Sb<sub>2</sub>SO<sub>6</sub> (C2/c, No. 15)
functional: GLLB-SC
theoretical band gap: 5.33 eV

PdIrSi<sub>2</sub> (Pmn2<sub>1</sub>, No. 31)
functional: DFT-PBEsol
volume: 14.3 Å³/atom

Zn<sub>4</sub>CdSeTe<sub>4</sub> (R3m, No. 160), (10-10) plane strained biaxially by +1.2%
functional: DFT-PBEsol
energy relative to the unstrained cell: 2.179 meV/atom
mean in-plane stress, positive in tension: 1.030 GPa

V<sub>2</sub>WC<sub>2</sub> (R-3m, No. 166)
functional: r²SCAN+SOC
density of states within about 0.2 eV of the Fermi level: 0.712 states/eV per atom

Pt (Cmcm, No. 63)
functional: DFT-PBEsol
remark: without LO-TO splitting
highest zone-center phonon: 181 cm-1

zinc-blende CdTe, ε_[111] = -0.5%, uniaxial
functional: GLLB-SC
theoretical band gap: 1.31 eV
experiment: unstrained CdTe (F-43m): band gap = 1.44 eV (298 K)

Ta<sub>3</sub>V (P4/mmm, No. 123)
functional: DFT-r2SCAN
density: 14.53 g/cm³
mean distance to the nearest neighbour: 2.804 Å
lattice constant a: 4.573 Å
lattice constant c: 3.245 Å
mean distance from the Ta site to its 8 nearest neighbours: 2.804 Å

FeRbO<sub>3</sub> (R-3m, No. 166)
functional: rMS-RPBEl
theoretical band gap: 0.00 eV